DFT results

MgZnTe2 (space group #160), (11-20) surface, 4.4 Å thick | HSE06@PBE | ionisation energy: 6.2 eV
aluminum oxide (space group #160) | PBE | computed E_g^dir: 3.978 eV [expt.: Al2O3 (α, R-3c): band gap 8.8 eV (direct)]
Cu2InGaO4 (space group #58) | PBEsol (remark: doubtful: it includes the strain energy of another functional's geometry) | heat of formation: -1.2 eV/atom
B2 MnPd (space group #221), (110) surface, 4.3 Å thick | PBEsol (remark: not the ground state) | net magnetic moment μ: 2.3 Bohr magnetons per atom
InAl4GaN6 (space group #6) | LDA (remark: doubtful: it includes the strain energy of another functional's geometry) | heat of formation: -1.2 eV/atom
K2ClBr (space group #123), (110) surface, 9.8 Å thick | PBE | ionisation energy: 6.1 eV
Ti2SiGeO8 (space group #71) | r²SCAN | heat of formation: -2.8 eV/atom
BaAgO2 (space group Cmcm), (001) surface, 8.7 Å film | PET-OMAD-S (machine-learned potential) | surface energy: 0.5 J/m²
H-phase Ti2AlC, substitutional gallium on the aluminum site (Ga(Al)), 1 in every 8 substituted | r²SCAN | density of states within about 0.4 eV of the Fermi energy: 0.362 states/eV per atom
epsilon-dititanium nitride (space group #136) | PBE | density of states within about 0.2 eV of the Fermi energy: 0.499 states/eV per atom
TiVO4 (space group #65), (100) surface, 9.7 Å thick | r²SCAN (remark: doubtful: it includes the strain energy of another functional's geometry) | surface energy: 0.8 J/m²
LaMnSi2 (space group #63), (001) surface, 8.1 Å thick | PBE | surface energy: 1.3 J/m²
rutile-type silica, (001) surface, 4.0 Å thick | LDA (remark: doubtful: it includes the strain energy of another functional's geometry) | surface energy: 3.5 J/m² [expt.: SiO2 (amorphous): mean surface energy 0.26 J/m² (296 K, total surface energy (enthalpy), heat of solution)]
wurtzite AlP (space group P63mc), (10-10) surface, 13.5 Å film | PBE | EA: 3.9 eV
HfSnO4 (space group #12), (100) surface, 10.5 Å thick | r²SCAN | EA: 3.8 eV
Pb3SSeTe (space group #44), (010) surface, 12.6 Å thick | HSE06@PBE | EA: 3.3 eV
PdSeS (space group P21/c), neutral Pd vacancy (site 1 of 2), 24-atom cell | rVV10 | mean outward displacement of first-shell atoms from the defect site: 0.042 Å | maximum host-atom displacement: 0.270 Å
B11 TiCu, (100) surface, 10.9 Å thick | PW91 | surface energy: 2.2 J/m²
C54-titanium disilicide, (100) surface, 3.6 Å thick | PBEsol | surface energy: 2.2 J/m²
MgPb3Se4 (space group #166), neutral lead vacancy (V(Pb)) (site 2 of 2), pure-element reservoirs, 32-atom supercell | SevenNet-l3i5 (machine-learned potential) | formation energy E_f: 1.5 eV
Co (space group Fm-3m), (110) surface, 20.0 Å film | PBE | surface energy: 2.4 J/m² [expt.: Co (Fm-3m): mean surface energy 2.282 J/m² (high temperature, near melting point)]
ZrTaCN (space group P3m1), (11-20) surface, 9.4 Å film | PBE | surface energy: 2.9 J/m²
In2S3 (space group R-3c), (0001) surface, 5.9 Å film | SevenNet-l3i5 (machine-learned potential) | surface energy: 0.2 J/m²
WGeSi (space group I4mm), (100) surface, 8.1 Å film | PBE | density of states within about 0.2 eV of the Fermi energy: 0.548 states/eV per atom